compound	space group	functional	magnetization M [μ_B/atom]	measured
CoRh2Ir	Cm	r²SCAN	0.00	-
CsRb2PuBr5	Immm	r2SCAN+rVV10	0.67	-
Li2YNpF8	I-4	r²SCAN	0.33	-
Cs2KV3F12	P-1	r2SCAN+U	0.33	-
Y3Sc	Pmm2	r²SCAN	0.68	-
double perovskite Sr2CuIrO6	-	r2SCAN+U	0.00	-
MnIr3Al4	Pmmm	r²SCAN	0.35	-
Sr2Rh4SnBi3	P-4m2	r²SCAN	0.06	-
NaLi2NpI6	R3	r2SCAN+rVV10	0.40	-
PbCdNiO4	Imma	r2SCAN+U	0.00	-
Nb12NiGa3	Pmmm	r²SCAN	0.00	-
FeSi	P21/c	r²SCAN	0.00	FeSi (phase not stated): saturation moment per atom 0.1 μB (5 K, disordered alloy, per Fe atom, magnetisation measurements)
AgZnCr4S8	F-43m	r²SCAN	0.79	-
K3Be2F8	R-3m	r²SCAN	0.08	-
GdFeSi	P4/nmm	r²SCAN	1.80	saturation moment per atom 2.37 μB (PbFCl type)
TaCr2Pt8	Immm	r²SCAN	0.00	-